DFT results

With r²SCAN+D3(BJ)-ATM, we obtain for a neutral silicon vacancy defect (next to 1 Ge, 4 Si and 5 W) in orthorhombic W₃GeSi₅ (Fmm2) (27-atom supercell, elemental reference states) (remark: doubtful: it includes the strain energy of another functional's geometry) an E_f of 2.72 eV. Calculations on a neutral hafnium antisite on the niobium site in tetragonal NbHfC₂ (P4/mmm) (32-atom supercell, elemental reference states) with PBEsol (remark: doubtful) yield an E_f of -0.72 eV. Calculations on a neutral Ta vacancy in Ta2Si (Fm-3m) (24-atom cell, Si-rich) with PBE yield an E_f of 0.95 eV. With MACE-MPA-0 (machine-learned potential), we obtain for a neutral Ge-on-Si antisite in SiGe (R-3m) (64-atom cell, Ge-rich) an E_f of 0.06 eV. With r2SCAN, we obtain for a neutral niobium antisite on the tantalum site (site 4 of 5) in monoclinic NbTa₅N₆ (Pm) (24-atom supercell, elemental reference states) an E_f of 0.04 eV. With LDA, we obtain for a neutral gallium vacancy defect in triclinic GaAgBeS₃ (P-1) (36-atom supercell, elemental reference states) an E_f of 3.20 eV. With PBE, we obtain for a neutral hafnium antisite on the zirconium site (site 3 of 3) in triclinic ordered Hf₀.₂₅Zr₀.₇₅O₂ (P1) (36-atom supercell, elemental reference states) an E_f of -0.33 eV. With revPBE, we obtain for a neutral scandium antisite on the indium site in orthorhombic InSc₂N₃ (Immm) (30-atom supercell, elemental reference states) (remark: doubtful: it includes the strain energy of another functional's geometry) an E_f of -4.77 eV. With PBE, we obtain for a neutral tantalum vacancy defect in cubic ordered Ta₀.₅Nb₀.₅Co₂ (F-43m) (24-atom supercell, elemental reference states) an E_f of 2.38 eV. Calculations on a neutral indium vacancy defect (site 2 of 2) in triclinic AlGa₃In₂P₆ (P1) (24-atom supercell, elemental reference states) with revTPSS (remark: doubtful: it includes the strain energy of another functional's geometry) yield an E_f of 3.82 eV. With PBEsol, we obtain for a neutral Al vacancy (4-fold site) in SrAl4 (I4/mmm) (45-atom cell, Al-rich) (remark: doubtful) an E_f of 1.05 eV. With r²SCAN+rVV10, we obtain for a neutral Nb interstitial in NbWTe4 (P-6m2) (24-atom cell, from the pure elements) (remark: doubtful: it includes the strain energy of another functional's geometry) an E_f of 1.05 eV. Calculations on a neutral nitrogen vacancy defect (site 4 of 4) in triclinic NbTaAl₂N₄O₂ (P1) (30-atom supercell, elemental reference states) with PET-OMat-S+D3(BJ) (machine-learned potential) yield an E_f of 3.72 eV. Calculations on a neutral zirconium antisite on the hafnium site in orthorhombic SnZrHf₂O₈ (Fmm2) (24-atom supercell, elemental reference states) with PBEsol (remark: doubtful: it relaxed to a cell whose proportions differ from the given one's by over 8%) yield an E_f of 0.29 eV. Calculations on a neutral sulfur vacancy defect in hexagonal MoWS₂Te₂ (P-6m2) (24-atom supercell, elemental reference states) with LDA (remark: doubtful: it includes the strain energy of another functional's geometry) yield an E_f of 4.06 eV. Calculations on a neutral Au-on-Ag antisite in K4AgAuSb2 (C2/m) (32-atom cell, from the pure elements) with MACE-MPA-0 (machine-learned potential) yield an E_f of -0.41 eV.